Calculated properties

| crystal | system | theory | remark | ⁶⁷Zn quadrupolar coupling constant C_Q [MHz] | η_Q |
|---|---|---|---|---|---|
| a-InGaZnO4 at a low density of 5.53 g/cm³ | Zn atom (bonded to 4 O; 3.45 Å from the defect) at an O vacancy (charge 0; the missing O was bonded to 2 In, 1 Ga and 1 Zn; nearest metals Ga at 1.4 Å, Zn at 1.6 Å, In at 2.5 Å, In at 2.9 Å and Ga at 3.1 Å) | DFT-r2SCAN | such values missed their lab check; a learned potential made the glass; the sign means little, as η is near 1 | 20.2 | 0.91 |